DFT results

With SG4, we obtain for a Te substitutional on S in CdZnSSe [P-4m2, #115] (substituted fraction x = 1/8) a substitution energy E_sub of 0.79 eV.
With r2SCAN meta-GGA, we obtain for Re substituting for Hf in rock-salt HfC [Fm-3m] (1 in 16) a substitution energy E_sub of 3.51 eV.
Calculations on Ni substituting for Cr in Cr3Ge [Pm-3n] (1 in 24) with MACE-MPA-0 (machine-learned potential) yield a substitution energy E_sub of 0.46 eV.
Calculations on a Ga substitutional on As (4-fold site) in LaCoNiAs2 [Cmme, #67] (substituted fraction x = 1/12) with HSE06 hybrid DFT yield a substitution energy E_sub of 1.11 eV.
Calculations on a Pb substitutional on In in Mg7In2Ga2 [C2/m, #12] (substituted fraction x = 1/6) with rev-vdW-DF2 (remark: doubtful: it includes the strain energy of another functional's geometry) yield a substitution energy E_sub of 0.18 eV.
Calculations on an As substitutional on N in Zr2N [I41/amd, #141] (substituted fraction x = 1/10) with SevenNet-0 (machine-learned potential) yield a substitution energy E_sub of 2.88 eV.
With DFT (PBEsol), we obtain for an O substitutional on N (next to 1 Ge and 3 Si) in SnGe2Si3N8 [R-3m, #166] (substituted fraction x = 1/16) a substitution energy E_sub of -1.49 eV.
Calculations on Zn substituting for Mn in Mn2IrN [P-6m2] (1 in 18) with DFT (PBEsol) (remark: doubtful) yield a substitution energy E_sub of 1.57 eV.
Calculations on Ag substituting for Mg in MgLaPt [P4/nmm] (1 in 8) with TM (remark: doubtful: it includes the strain energy of another functional's geometry) yield a substitution energy E_sub of 0.12 eV.
With HSE06 hybrid DFT, we obtain for a Cl substitutional on Se in MoCu3Se4 [P-43m, #215] (substituted fraction x = 1/16) a substitution energy E_sub of 0.68 eV.
With HSE06 hybrid DFT, we obtain for Bi substituting for Se in Cd3Se2Te [Imm2] (1 in 10) (remark: doubtful: it includes the strain energy of another functional's geometry) a substitution energy E_sub of 2.88 eV.
With r2SCAN meta-GGA, we obtain for a P substitutional on Ge (next to 1 Ge, 1 Si and 2 Sn) in ordered Sn0.3Ge0.3Si0.4 [Cm, #8] (substituted fraction x = 1/9) a substitution energy E_sub of 0.47 eV.
Calculations on a Ti substitutional on Hg in stannite Cu2HgGeS4 (substituted fraction x = 1/5) with HSE06 hybrid DFT (remark: doubtful: it includes the strain energy of another functional's geometry) yield a substitution energy E_sub of -1.32 eV.
Calculations on a Nb substitutional on Si in pyrochlore indium disilicate (substituted fraction x = 1/8) with r2SCAN+rVV10 yield a substitution energy E_sub of 1.86 eV.
With DFT (PBEsol), we obtain for a Cu substitutional on Ge in tetragonal germania (substituted fraction x = 1/8) a substitution energy E_sub of 5.29 eV.
With HSE06 hybrid DFT, we obtain for a Sb substitutional on Se (next to 1 Mo and 2 Ti) in a sheet of Ti2ZrMoSe8 (substituted fraction x = 1/16) (remark: doubtful: it includes the strain energy of another functional's geometry) a substitution energy E_sub of 1.59 eV.
With r2SCAN+rVV10, we obtain for a Cu substitutional on Cd (site 1 of 6) in Cd8S5SeTe2 [Pmm2, #25] (substituted fraction x = 1/16) (remark: doubtful: it includes the strain energy of another functional's geometry) a substitution energy E_sub of 1.35 eV.
Calculations on a Br substitutional on Te (next to 6 Sn) in PbSnSeTe [R-3m, #166] (substituted fraction x = 1/8) with DFT (PBEsol) yield a substitution energy E_sub of -0.23 eV.
With r2SCAN meta-GGA, we obtain for Rh substituting for Pt (site 3 of 3) in Pt3Al [P4/mbm] (1 in 24) a substitution energy E_sub of 0.23 eV.
Calculations on In substituting for Al (5-fold site) in La2CuGa4Al3 [C222] (1 in 9) with DFT (PBEsol) yield a substitution energy E_sub of 0.39 eV.
Calculations on an In substitutional on Zn in CaZn2Ga3 [P6/mmm, #191] (substituted fraction x = 1/12) with DFT (PBEsol) yield a substitution energy E_sub of 0.70 eV.
Calculations on a Ge substitutional on As in La5In2As [I4/mcm, #140] (substituted fraction x = 1/4) with DFT-LDA (remark: doubtful: it includes the strain energy of another functional's geometry) yield a substitution energy E_sub of 0.99 eV.
With r2SCAN+SOC, we obtain for a Li substitutional on Sn (site 1 of 3) in AuSn4Sb3 [Pmn21, #31] (substituted fraction x = 1/16) (remark: doubtful: it includes the strain energy of another functional's geometry) a substitution energy E_sub of -0.80 eV.
Calculations on a Fe substitutional on In in wolframite-type indium vanadate (substituted fraction x = 1/4) with DFT-LDA (remark: doubtful: it includes the strain energy of another functional's geometry) yield a substitution energy E_sub of 1.63 eV.